Simulation summary

ScWRu2 (space group Fm-3m), (111) surface
functional: r²SCAN
surface formation energy: 2.20 J m⁻²

KHf₂N₃ (space group I4/mmm), (101) surface plane
functional: r²SCAN
remark: may be polar
surface formation energy: 1.59 J m⁻²

RbCu₂VS₄ (space group Ama2), (010) surface plane
functional: r²SCAN
surface formation energy: 0.15 J m⁻²

HfTiTe (space group P4/nmm), (001) surface plane
functional: r2SCAN+D4
surface formation energy: 0.17 J m⁻²

Ta4PtZn2 (space group P6222), (10-10) surface
functional: r²SCAN
surface formation energy: 2.45 J m⁻²

CdSiAsP (space group I2₁2₁2₁), (102) surface plane
functional: r2SCAN+rVV10
surface formation energy: 0.87 J m⁻²

TlCu3Al4O12 (space group Im-3), (100) surface
functional: r²SCAN
surface formation energy: 2.05 J m⁻²

LaNi2Zn3 (space group P6/mmm), (0001) surface, no spin
functional: r²SCAN
surface formation energy: 1.34 J m⁻²